Calculated properties

Compound & Space group & Functional & Result \\
\hline
CuAl5S8 & P-42m & HSE06 & lattice thermal conductivity along a at 300 K by the Boltzmann equation in HSE06 8.29 W/(m K); lattice thermal conductivity along b at 300 K by the Boltzmann equation in HSE06 8.29 W/(m K); lattice thermal conductivity along c at 300 K by the Boltzmann equation in HSE06 4.14 W/(m K); free path beyond which half of the heat is carried at 300 K by the Boltzmann equation in HSE06 107.4 nm; mean lattice thermal conductivity with one isotope of each element at 300 K by the Boltzmann equation in HSE06 6.96 W/(m K); share of the heat-carrying phonons' scattering that is by four-phonon collisions at 300 K by the Boltzmann equation in HSE06 10.1 % \\
ordered PdIn0.5Al0.5 & P4/mmm & PBEsol & volume 16 Å³/atom \\
Mg6TiO8 & Fm-3m & r2SCAN & lattice thermal conductivity along a at 300 K by the Boltzmann equation in r2SCAN 12.59 W/(m K); lattice thermal conductivity along b at 300 K by the Boltzmann equation in r2SCAN 12.59 W/(m K); lattice thermal conductivity along c at 300 K by the Boltzmann equation in r2SCAN 12.59 W/(m K); free path beyond which half of the heat is carried at 300 K by the Boltzmann equation in r2SCAN 43.7 nm; mean lattice thermal conductivity with one isotope of each element at 300 K by the Boltzmann equation in r2SCAN 12.85 W/(m K); share of the heat-carrying phonons' scattering that is by four-phonon collisions at 300 K by the Boltzmann equation in r2SCAN 4.5 % \\
RhPb2 & I4/mcm & r2SCAN & net moment 0.0 μB/atom \\